With PET-OMat-S (machine-learned potential), we obtain for In2Au2Pd in P-3m1 (remark: without LO-TO splitting) a highest zone-center phonon of 146 cm-1. With HSE06+D3, we obtain for W3Se3S2Te in Cm a lattice constant a of 5.643 Å, a lattice constant b of 9.777 Å, a lattice constant c of 6.888 Å, a density of 8.940 g/cm³, a mean distance to the nearest neighbour of 2.468 Å and a β of the conventional cell of 106.6 °. With GGA-PBEsol, we obtain for Al3CoPt2 in P4/mmm a lowest optical phonon at the zone centre (negative if imaginary) of 52.83 cm⁻¹. With r²SCAN, we obtain for Ni2PdRuB2 in Fmm2 a lattice constant a of 4.492 Å, a lattice constant b of 7.341 Å, a lattice constant c of 7.354 Å, a density of 9.490 g/cm³, a mean distance to the nearest neighbour of 2.201 Å and a shortest distance from Pd to its first shell of neighbours of 2.260 Å. Calculations on CrPbF4 in C2/m with SevenNet-0 (machine-learned potential) yield a shear modulus (Hill average) of 17.24 GPa, a Young's modulus (Hill average) of 44.92 GPa, a Poisson's ratio (Hill average) of 0.303, a longitudinal speed of sound in a polycrystal of 3.297 km/s, a transverse speed of sound in a polycrystal of 1.752 km/s and an elastic Debye temperature of 228.9 K. Calculations on LaCuO3 in R-3c (+0.5% biaxial strain in the (0001) plane) with v2-sregTM yield a density of states within about 0.2 eV of the Fermi level of 0.266 states/eV per atom. With TM, we obtain for RhNiMnTa in I-4m2 a magnetic moment of 0.0 μB/atom. With GGA-PBEsol, we obtain for Pt3Fe5 in I-4m2 a density of states within about 0.2 eV of the Fermi level of 1.008 states/eV per atom, a spin polarisation near the Fermi level of -35.33 % and a largest spin moment on one atom of 2.868 μB. With PET-OMat-S (machine-learned potential), we obtain for Ni13Pd3 in P-6m2 (under an applied pressure of 2.5 GPa) a volume of 12 Å³/atom. With GLLB-SC, we obtain for beryllium selenide (BeSe) in P-3m1 (lattice parameters set to BeS values) a hole mass (harmonic mean over directions) of 0.459 m_e. With r²SCAN+rVV10, we obtain for WSn3Te2S2Se4 in Pm a volume of 26 Å³/atom. With r²SCAN, we obtain for CdHgSSe in Ima2 a volume of 28 Å³/atom. With GGA-PBEsol, we obtain for Ni8Nb in I4/mmm ((100) in-plane biaxial strain of +1.5%) a density of states within about 0.2 eV of the Fermi level of 1.319 states/eV per atom, a spin polarisation near the Fermi level of -20.48 %, a largest spin moment on one atom of 0.136 μB, an energy relative to the unstrained cell of 6.021 meV/atom and a mean in-plane stress, positive in tension of 5.978 GPa. With PET-MAD-S 1.6 (machine-learned potential), we obtain for Al12Y in Fm-3m a shear modulus (Hill average) of 30.06 GPa, a Young's modulus (Hill average) of 75.86 GPa, an elastic constant C11 of 73.53 GPa, an elastic constant C12 of 42.92 GPa, an elastic constant C44 of 47.11 GPa and a Poisson's ratio (Hill average) of 0.262. Calculations on PtCr3N in P-4m2 with HSE12 yield a largest spin moment on one atom of 2.688 μB. Calculations on Nb2CoLaO7Cl in P4/mmm with GGA-PBEsol yield a volume of 14 Å³/atom. Calculations on Pb2Rh2U in I4/mmm with GGA-PBEsol yield a density of 13.12 g/cm³, a mean distance to the nearest neighbour of 2.771 Å, a lattice constant a of 4.261 Å, a lattice constant c of 11.96 Å and a mean distance from the Pb site to its 5 nearest neighbours of 2.683 Å. Calculations on ZnPb3SSe3 in Amm2 (under an applied pressure of 1.5 GPa) with GLLB-SC yield a calculated smallest direct gap of 0.880 eV. Calculations on Tl4SiC4 in P63mc with LAK yield a density of states within about 0.4 eV of the Fermi level of 0.167 states/eV per atom. Calculations on AuAsS in Pca21 ((001) in-plane biaxial strain of +3%) with r²SCAN+D3(BJ) yield an energy relative to the unstrained cell of 13.10 meV/atom and a mean in-plane stress, positive in tension of 3.061 GPa. Calculations on YbFCl in P4/nmm (at 12 GPa) with GGA-PBEsol (remark: doubtful: two programs disagree under PBEsol) yield an electron effective mass of 0.43 m_e. Calculations on NiGeO3 in R32 (R32-ordered, unlike-pair fraction 88%) with r²SCAN+rVV10 (remark: not the ground state) yield a calculated band gap of 1.1 eV. Calculations on SnCs2IClBr2 in Pm with GGA-PBEsol yield a formation energy of -1.4 eV/atom. With N12-SX, we obtain for NiO in Pm-3m (remark: not the ground state) a magnetic moment of 1.0 μB/atom. With EAM (force field), we obtain for Pt5CoFe in R3m (+1% axial strain in the [0001] direction) a volume of 14 Å³/atom. Calculations on GaCoGe in P4/nmm ((001) in-plane biaxial strain of -2.4%) with GGA-PBEsol yield a strain normal to the (001) plane of 1.358 %. Calculations on MoBaSe3 in P63/mmc with r²SCAN+SOC yield a magnetic moment of 0.3 μB/atom. Calculations on PuRb2Cl6 in P-3m1 with HSE yield a hole mass (harmonic mean over directions) of 2.467 m_e and a largest spin moment on one atom of 3.978 μB. With GGA-PBEsol, we obtain for post-perovskite PtCaO3 (sheared by +1.5% between the [100] and [010] axes) (remark: doubtful: the differences between the cells may be largely numerical noise or rounding) an electron effective mass of 1.03 m_e. Calculations on Ir8Ge in I4/mmm with PET-OMat-S (machine-learned potential) yield a shear modulus (Hill average) of 91.32 GPa, a Young's modulus (Hill average) of 247.9 GPa, an elastic constant C11 of 439.1 GPa, an elastic constant C12 of 222.2 GPa, an elastic constant C13 of 218.4 GPa and an elastic constant C33 of 414.6 GPa. Calculations on AlPd2Ni3 in C2/m (lattice parameters set to Ni3Cu2Al values) with TASK yield a calculated band gap of 0.0 eV. Calculations on MnNiTe2O8 in P-3m1 with rev-vdW-DF2+U+SOC yield a magnetic moment of 0.2 μB/atom.